[PBEsol ΔSCF on HSE06 geometries] HfO2/SiO2/Si0.75Ge0.25(001) (channel strained to Si), Si atom (bonded to 3 Si at 2.31 to 2.33 Å and 1 Ge at 2.37 Å; 4.0 Å from the defect's centre; 6.0 Å into the Si0.75Ge0.25 from the Si0.75Ge0.25/SiO2 interface at the channel's upper face) at C on Si's site with added H (charge 0; spin moment 1 μB; 3.1 Å into the Si0.75Ge0.25 from the Si0.75Ge0.25/SiO2 interface at the channel's upper face) in a stack (remark: atoms' shifts narrowly missed their lab check; one small model of the interface; the alloy is an ordered stand-in; the frozen core made Si's shifts 12% too large in test molecules): initial-state contribution to the Si 2p core-level shift relative to the mean line position inside defect-free Si0.75Ge0.25 = -0.15 eV, screening part of ΔBE(Si 2p) vs. avg. BE inside defect-free Si0.75Ge0.25 = -0.01 eV
[PBEsol ΔSCF on HSE06 geometries] coherently strained Si0.5Ge0.5 on (001) silicon, Si atom (bonded to 2 Si at 2.36 Å and 1 Ge at 2.47 Å; 2.1 Å from the defect's centre; 0.7 Å into the Si from the interface) at a Ge vacancy (charge -1; spin moment 1 μB; 0.7 Å into the Si0.5Ge0.5 from the interface) in a stack (remark: atoms' shifts narrowly missed their lab check; one small model of the interface; includes a wider rearrangement of the stack; atoms move off their sites; the frozen core made Si's shifts 12% too large in test molecules): Si 2p initial-state shift referenced to the same atom without the defect = -0.40 eV, screening part of the defect-induced Si 2p core-level shift (same atom, with vs. without the defect) = -0.37 eV